When hole transport in zirconium ruthenium palladium antimonide (Zr2RuPdSb2) (#122) is calculated with r2SCAN + SOC (remark: The undoped crystal's own electrons and holes change the coefficient by 10 μV/K or more up to 10¹⁹ per cm³ at 900 K, and the second set's often at heavier doping and lower temperature too. Those values hang on the gap, and on giving electrons and holes the same relaxation time. HSE06 gives these bands a gap of 1.14 eV), the thermoelectric power (TEP) at 600 K with doping of 1e+18 per cubic centimetre is 728 uV/K, the thermoelectric power (TEP) at 600 K with doping of 1e+19 per cubic centimetre is 532 uV/K, the thermoelectric power (TEP) at 600 K with doping of 1e+20 per cubic centimetre is 341 uV/K and the thermoelectric power (TEP) at 600 K with doping of 1e+21 per cubic centimetre is 180 uV/K.
When Sn2Sb2Te5 (#164) is calculated with r2SCAN + SOC (remark: The undoped crystal's own electrons and holes change the coefficient by 10 μV/K or more up to 10¹⁹ per cm³ at 300 K, up to 10²⁰ at 600 K and up to 10²⁰ at 900 K, and the second set's often at heavier doping and lower temperature too. Those values hang on the overlap, and on giving electrons and holes the same relaxation time. r2SCAN can close a real gap. HSE06 gives these bands no gap), the undoped electrical conductivity over relaxation time along the a axis at room temperature is 9.2 ×10¹⁸ per Ω m s, the undoped electrical conductivity over relaxation time along the a axis at 600 K is 18 ×10¹⁸ per Ω m s and the undoped electrical conductivity over relaxation time along the a axis at 900 K is 27 ×10¹⁸ per Ω m s.
We ran r2SCAN meta-GGA on aluminum titanium nitride (AlTiN2) (#123) and found that its single-axis rms displacement u_rms (Al, 0 K) is 0.046 angstrom, its single-axis rms displacement u_rms (Ti, 0 K) is 0.037 angstrom and its single-axis rms displacement u_rms (N, 0 K) is 0.049 angstrom.
When calcium gallium nitride (Ca3GaN3) (#176) is calculated with r2SCAN meta-GGA, the ion-clamped dielectric constant is 5.83, the ε0 − ε∞ is 7.74, the index of refraction (n) is 2.41, the optical birefringence is 0.334, the reflectance in the transparent region below the gap is 0.172 and the electronic polarizability αe is 16.5 Å³ per formula unit.